Within PBEsol (partly with r²SCAN force constants) + T-matrix and Boltzmann transport, a B-for-P substitution (B(P)) in cubic indium(III) phosphide (F4̄3m, no. 216) (1E20 defects/cc, defect charge -2, free-carrier scattering off) (remark: the same calculation in r2SCAN missed its lab check on dopants that give free carriers; the defect's scattering is probably a little low) is found to have a ⟨τ_ph-def⁻¹⟩ at 0.5 THz of 0.0094 ns⁻¹, a ⟨τ_ph-def⁻¹⟩ at 1 THz of 0.26 ns⁻¹, a ⟨τ_ph-def⁻¹⟩ at 1.5 THz of 10 ns⁻¹, a ⟨τ_ph-def⁻¹⟩ at 2 THz of 53 ns⁻¹ and a ⟨τ_ph-def⁻¹⟩ at 3 THz of 17 ns⁻¹. polar orthorhombic (Pca21) Hf0.5Zr0.5O2 with Gd on 6.25% of the cation sites and compensating vacancies on 1.56% of the O sites ((001) film at +2% biaxial strain, one quasi-random Hf15Zr15Gd2O63 cell, single domain, axis 1 the long one and 3 along the polarization as counted from fluorite) was studied in DFT-r2SCAN (remark: not checked against measurements), where its elastic stiffness coefficient c44 (Voigt notation) equals 79 GPa, its elastic stiffness coefficient c55 (Voigt notation) equals 51 GPa and its elastic stiffness coefficient c66 (Voigt notation) equals 88 GPa. The reaction Si-C + H2 → Si-H + H-C of one molecule with one Si-C bond in a-SiCN:H with 39 at.% H (modeled as Si₃₆N₂₂C₂₈H₅₄) (at one 1.85 Å bond picked as typical, with the attacked Si bonded to 1 H, 1 N and 2 C, and the leaving C to 1 H and 3 Si at angles of 106°, 110° and 116° to the bond, in the product) was studied in r²SCAN+rVV10 (remark: the glass is a bond-switching model), where its partial charge of the attacked silicon from Bader analysis equals 2.76 e, its net atomic charge of the leaving C from Bader analysis equals -1.38 e, its Bader charge of the molecule-derived attacking H equals -0.66 e and its Bader effective charge of the H atom that undergoes transfer equals -0.08 e. Within transition-state theory on rev-vdW-DF2//r²SCAN+rVV10, the reaction SiMe2(nBu)(NMe2) → SiMe2(nBu)* + NMe2* (SiMe2(nBu)(NMe2) = butyl(dimethylamino)dimethylsilane) on bare W(110) (1.13 nm² cell, gas at 10 Pa) (remark: this method missed its lab check on sticking probabilities; a lower path may exist; crowded by its periodic images; the product can fall back, so it assumes a further step that takes 1 s; with estimated vibrations) is found to have a log10 of the site-normalised net rate (s⁻¹) at 150 °C, parallel reactions not considered of 3.6, a log10 of the site-normalised net rate (s⁻¹) at 250 °C, parallel reactions not considered of 0.1, a log10 of the site-normalised net rate (s⁻¹) at 350 °C, parallel reactions not considered of -2.7 and a log10 of the site-normalised net rate (s⁻¹) at 450 °C, parallel reactions not considered of -4.7. substitutional V on the W site in freestanding monolayer 2H-WSe₂ was studied in dielectric-dependent range-separated hybrid r²SCAN (remark: such values missed their lab check), where its (+1/0) charge transition level above the VBM equals 0.12 eV, its donor ionization energy (+1/0) equals 2.46 eV, its position of the +1/0 defect transition level relative to E_vac equals -5.65 eV, its acceptor ionization energy (0/−1) equals 0.90 eV, its (0/−1) charge transition level below the CBM equals 1.68 eV and its position of the 0/-1 defect transition level relative to E_vac equals -4.87 eV. A Ga atom (neighbours O at 1.87, 1.93, 1.96, 1.96 and 2.19 Å; nearest metal Ga at 2.96 Å; 4.47 Å from the defect) at an O vacancy holding two H (charge +1; as one H on metal and a hydroxyl; the missing O was bonded to 3 Ga; nearest metals Ga at 1.9 Å, Ga at 1.9 Å, Ga at 2.5 Å, Ga at 3.3 Å and Ga at 3.5 Å) in Ga₂O₃ in the amorphous phase was studied in HSE06 on r²SCAN geometries (remark: a learned potential made the glass; this form is never the stable one in HSE06), where its local s spin magnetization inside the PAW sphere equals 0.004 electrons, its p-projected spin density integrated over the atomic PAW sphere equals 0.001 electrons and its d-projected spin population within the atomic PAW sphere equals 0.001 electrons. (111)-oriented bixbyite Y₂O₃ with 6.2 oxygen atoms per nm² of its clean surface exchanged for chlorine at 2 Cl per O (1.94 nm^2 surface supercell) was studied in r²SCAN+rVV10 (remark: a rebuilt layer, which a real surface needn't reach), where its energy of the highest occupied electronic state in the slab's upper half, with the vacuum level at zero equals -8.26 eV and its lowest empty level of the top half of the slab, measured from vacuum equals -3.84 eV. Within DFT-r2SCAN, an O atom (bonded to 3 In; 3.90 Å from the defect) at an O vacancy holding one H (charge +1; as H on metal; the missing O was bonded to 3 In; nearest metals In at 2.0 Å, In at 2.3 Å, In at 2.4 Å, In at 3.1 Å and In at 3.6 Å) in amorphous oxide with a metal composition of In:Ga:Zn = 10:1:1 (remark: such values missed their lab check; a learned potential made the glass) is found to have a NQCC C_Q for ¹⁷O of 5.33 MHz and an EFG asymmetry parameter η of 0.44. the gas-phase abstraction Rh(Me-amd)(CO)2 + H → Rh(CH3NC(CH3)NCH2)(CO)2 + H2 (Me-amd: N,N'-dimethylacetamidinate) was studied in transition-state theory with Eckart tunneling on r²SCAN-D4//ωB97X-D3(BJ) (remark: not checked against measurements), where its log10 k_HPL at 100 °C (k in cm³/molecule/s) equals -9.1, its log10 k_HPL at 200 °C (k in cm³/molecule/s) equals -9.4, its log10 k_HPL at 300 °C (k in cm³/molecule/s) equals -9.6 and its log10 k_HPL at 400 °C (k in cm³/molecule/s) equals -9.7. The reaction C (second layer) + Si (top layer) → C (top layer) + Si (second layer) (direct exchange between the top two layers; the two bonded atoms swap places directly, with no adatom or vacancy to help) on biaxially strained Cl-covered Si(001)-(2×1), ε = +1.5% (periodic surface cell, 2.44 nm²) was studied in r²SCAN+rVV10 (remark: not checked against measurements), where its reaction energy equals 1.26 eV. Within DFT-r2SCAN, a H–Zr defect pair (Hᵢ–Zr(Hf)) in monoclinic hafnium dioxide (C1 geometry, q = -1) is found to have a minimum H-Hf bond distance at the defect site of 1.978 Å and a total spin magnetic moment of 0 μB. Within PBE0-D3(BJ), gaseous AuCl(vtms) (vtms: vinyltrimethylsilane) is found to have an Au-Cl bond distance, center to ligand of 2.240 Å, a shortest center-to-ligand Au-C distance of 2.145 Å, a longest Au–C coordination distance at the Au center of 2.154 Å, an intrinsic atomic orbital charge on the central Au of 0.58 e and a q_Bader(Au), central atom of 0.34 e. A W interstitial (Wᵢ) in HfZrO₄ (hafnium zirconate) (Cmmm, no. 65) (μ_i = μ_i(pure element) for every species) was studied in r²SCAN with HSE06 band edges (remark: a lower state may be missing; an unsure finite-size correction; not checked against measurements), where its defect formation energy with E_F halfway between the VBM and CBM equals 2.57 eV and its stable charge state q at midgap E_F equals 4 e. Within RPBE on r²SCAN geometries, an extra W atom in amorphous Ti42Si8N50 (relaxed from the largest voids, mean over sites) (remark: the same calculation in r2SCAN missed its lab check; a learned potential made the glass; the glass settled further at some sites; single hops understate the barrier to diffusion) is found to have a smallest single-jump activation barrier of 1.72 eV and a solution energy at the transition state of the lowest-barrier hop (bulk W reference) of 2.83 eV. An O atom (bonded to H and C, and to 2 Mo of the surface) of intact adsorbed MeOH on Mo(110) slab with a p(2×1) array of O adatoms in threefold-coordinated hollows (½ monolayer) (adsorbed at a surface density of 0.89 × 10¹⁴ per cm²) was studied in PBEsol ΔSCF on r²SCAN+rVV10 geometries, where its O 1s binding energy (referenced to the Fermi level, calibrated to one measured line) equals 533.92 eV. Within transition-state theory on ωB97M-V//PBE0-D3(BJ), the gas-phase reaction GaMe2(O2CH) → GaHMe2 + CO2 (remark: not checked against measurements) is found to have a log10 of the high-pressure-limit unimolecular rate constant k∞ in s⁻¹ at 200 °C of -3.5, a log10 of the high-pressure-limit unimolecular rate constant k∞ in s⁻¹ at 300 °C of -0.5 and a log10 of the high-pressure-limit unimolecular rate constant k∞ in s⁻¹ at 400 °C of 1.6. Within DFT-PBEsol, polar orthorhombic (Pca21) ZrO2 with Ca on 3.12% of the cation sites and compensating vacancies on 1.56% of the O sites ((111) film at 0% biaxial strain, one quasi-random Zr31CaO63 cell, single domain, axis 1 the long one and 3 along the polarization as counted from fluorite) (remark: not checked against measurements) is found to have an elastic stiffness coefficient c11 (Voigt notation) of 350 GPa, an elastic stiffness coefficient c22 (Voigt notation) of 362 GPa, an elastic stiffness coefficient c33 (Voigt notation) of 359 GPa, an elastic stiffness coefficient c23 (Voigt notation) of 124 GPa, an elastic stiffness coefficient c13 (Voigt notation) of 113 GPa and an elastic stiffness coefficient c12 (Voigt notation) of 142 GPa. Within r²SCAN+rVV10//rev-vdW-DF2, the reaction 1/2 [NiCl2]2(g) + 3 SiH3CH3(g) → NiSi2(s) + SiCl2(g) + 3 H2(g) + 3 CH4(g) (remark: this method missed its lab check, putting depositions too far uphill) is found to have an electronic energy change of the reaction, ΔE of -2.64 eV, a Δ_rG at 200 °C, p_i = 1 bar for every gas of -4.25 eV, a Δ_rG at 300 °C, p_i = 1 bar for every gas of -4.58 eV and a Δ_rG at 400 °C, p_i = 1 bar for every gas of -4.91 eV. Within r²SCAN with spin–orbit coupling, Mg₂Ir₅AlB₂ (P4/mbm, no. 127) (relaxed using the r2SCAN functional) is found to have a G/A (ballistic) across (001) of 0.617 ×10¹⁵ S/m², a G/A (ballistic) across (100) of 0.293 ×10¹⁵ S/m², a G/A (ballistic) across (110) of 0.284 ×10¹⁵ S/m², a G/A (ballistic) across (101) of 0.590 ×10¹⁵ S/m² and a G/A (ballistic) across (111) of 0.570 ×10¹⁵ S/m². Within B2GP-PLYP-D3(BJ)//ωB97X-D3(BJ), the gas-phase dissociative electron attachment e⁻ + SiMe3(Me-amd) → SiMe3 + Me-amd⁻ (Me-amd: N,N'-dimethylacetamidinato) (remark: not checked against measurements) is found to have a thermochemical threshold at 0 K of 2.41 eV. Within optB88-vdW//rev-vdW-DF2, the H-transfer step from adsorbed CH₃CH₂OH to the Ru(0001) surface, CH₃CH₂OH* → CH₃CH₂O* + H* (remark: not checked against measurements) is found to have a reaction energy at infinite separation of the adsorbed species of -0.70 eV. Ge migration by the vacancy mechanism in Au (Fm-3m) (path: the lowest for long-range travel, on Au's site, paired with a vacancy of Au) was studied in RPBE, where its activation energy for migration equals 0.36 eV. Within ωB97X-D3(BJ), gaseous Mo(cod)(CO) (name: carbonyl(1,5-cyclooctadiene)molybdenum) is found to have a net Hirshfeld charge on the Mo atom of 0.45 e, a Hirshfeld charge on the 1,5-cyclooctadiene ligand of -0.27 e and a Hirshfeld charge of the carbonyl ligand of -0.18 e. a single gas-phase pair of neutral As and Hf atoms (state: lowest found, energy reference: free atoms) was studied in scalar-relativistic LDA (remark: not checked against measurements), where its two-body interaction energy at 0.8 Å separation equals 473.4 eV and its two-body interaction energy at 0.9 Å separation equals 288.7 eV. Within DD-PBE0 on r²SCAN geometries, an extra Cu atom in amorphous Ge2As3Se5 (mean over cells' lowest sites) (remark: not checked against measurements; a learned potential made the glass; the guest binds to a flaw of the glass in some cells) is found to have a (+1/−1) charge transition level above the VBM of 1.13 eV. Within rev-vdW-DF2, O₂* → 2 O* on Rh(111) is found to have a breaking O–O bond length in the transition state of 1.65 Å, a magnitude of the imaginary frequency at the transition state in the rigid-slab approximation of 409 cm^-1, a net Bader charge on the adsorbate in the activated complex of -0.88 e and a change in forward activation energy on including zero-point energy of -0.03 eV. The initial uptake of tetrakis(dimethylamido)hafnium after the inhibitor methoxytrimethylsilane (100 Pa; a full layer wherever it stays) on clean ruthenium (0001) versus OH-terminated amorphous HfO₂ (6.7 OH/nm²) (precursor pressure at the surface 10 Pa) was studied in transition-state theory on rev-vdW-DF2//r²SCAN+rVV10 (no better than guessing on published processes) (remark: this method missed its lab check on sticking probabilities; first steps on ideal surfaces, not a film's selectivity; one patch of a glass that a learned potential made; this approach missed its lab check on selectivity; uptake on HfO2 is rough; uptake on Ru(0001) is rough), where its log10 of the Ru(0001)/HfO₂ uptake rate ratio at 150 °C equals -14.9, its log10 of the Ru(0001)/HfO₂ uptake rate ratio at 250 °C equals -14.1 and its log10 of the Ru(0001)/HfO₂ uptake rate ratio at 350 °C equals -13.3. FeB-type TiSi (Pnma) was studied in DFT-PBEsol (remark: not checked against measurements), where its λ_ep equals 0.114, its λ_tr along the a axis equals 0.113, its transport e-ph coupling strength in the b direction, λ_tr,b equals 0.117, its transport electron-phonon coupling constant λ_tr along c equals 0.112 and its logarithmic mean phonon energy, ω_log equals 30.0 meV. Within DFT-HSE06, the polar Pca2₁ phase of HfO₂ with 18.8 cat.% Er and compensating vacancies on 4.69% of O sites (at zero stress, single quasirandom Hf₂₆Er₆O₆₁ supercell without domain walls, tensor axes: 1 long axis, 3 along P (P = 0 in fluorite)) (remark: not checked against measurements; the polar phase is strongly distorted; functionals disagree widely) is found to have a piezoelectric tensor component d33 of -0.3 pm/V and a piezoelectric strain coefficient d33,f of a laterally clamped film, along c of -0.02 pm/V. Within a collision-limit estimate on r²SCAN-D4//PBE0-D3(BJ), the gas-phase reaction ZnH(vinyl) → ZnH + vinyl (remark: not checked against measurements) is found to have a log10 of the upper-bound first-order rate constant (s⁻¹) in the high-pressure limit at 200 °C of -16.9, a log10 of the upper-bound first-order rate constant (s⁻¹) in the high-pressure limit at 300 °C of -10.9 and a log10 of the upper-bound first-order rate constant (s⁻¹) in the high-pressure limit at 400 °C of -6.6. An O atom (neighbours Ga at 1.93 Å (which has 4 O), Ga at 2.00 Å (6 O), In at 2.23 Å (5 O), In at 2.55 Å (5 O); 2.48 Å from the defect) at an O vacancy (charge 0; the missing O was bonded to 1 In, 1 Ga and 2 Zn; nearest metals Zn at 1.8 Å, Ga at 1.9 Å, In at 2.0 Å, Zn at 2.5 Å and Zn at 3.7 Å) in amorphous InGaZnO4 (cooled at 270 K/ps) was studied in LAK with a full core hole on r²SCAN geometries (remark: such values missed their lab check; a learned potential made the glass), where its E_onset(with defect) − E_onset(without defect) for the same atom's O K-edge absorption equals -0.66 eV and its E_centroid(with defect) − E_centroid(without defect) for the same atom's O K-edge absorption equals -0.42 eV. Within PBEsol + Landauer transport, H at the Σ5 [001] symmetric tilt grain boundary with (210) boundary plane in fcc Cu (interstitial segregant, 1.17 atoms/nm² of boundary) (remark: the same calculation in r2SCAN missed its lab check on pure metals' clean boundaries) is found to have an additional specific resistance due to the solute of 0.020 fΩ m², an area-specific resistance of 0.160 fΩ m², a R̄ of 15.6 % and a Landauer conductance per unit cross-sectional area of 0.9779 ×10¹⁵ S/m².